{"formula": "SiO2 on a 4H-SiC(11-20) substrate", "case": "C atom (bonded to 1 F at 1.42 Å and 3 Si at 1.85 to 1.89 Å; bonded to the added F; 0.8 Å into the 4H-SiC from the interface) at a C dangling bond (backed by three Si) with added F (charge 0; 0.2 Å into the 4H-SiC from the interface) in a stack", "xc": "HSE06 hybrid DFT", "remark": "one small model of the interface", "ground-state IAO charge of C [e]": -0.54}